Calculated properties

At the revTPSS level, potassium platinum gold oxide (K₅PtAuO₂) (P4/mmm, #123) shows a mean atomic volume of 29 Å^3/atom.
At the rigid-ion Morse (force field) level, magnesium aluminum tin oxide (MgAl₂SnO₆) (P3̄m1, #164) (remark: doubtful: it relaxed to a cell whose proportions differ from the given one's by over 8%) shows a mean atomic volume of 11 Å^3/atom.
According to HSEsol, EuAgAl3 (I4mm) has a mean atomic volume of 21 Å^3/atom.
According to r2SCAN meta-GGA, TaCaNO₂ (P4mm, #99) has a mean atomic volume of 13 Å^3/atom.